At the transition-state theory on rev-vdW-DF2//r²SCAN+rVV10 (no better than guessing on published processes) level, the initial uptake of isopropoxodimethylaluminium with no inhibitor on bare Cu(111) versus amorphous HfO2 with 6.7 OH per nm² (precursor at 10 Pa) (remark: this method missed its lab check on sticking probabilities; first steps on ideal surfaces, not a film's selectivity; one patch of a glass that a learned potential made; this approach missed its lab check on selectivity; uptake on Cu(111) may be too high; uptake on HfO2 may be too high) shows a log10 of the uptake rate on Cu(111) over that on HfO2 (150 °C) of -0.4.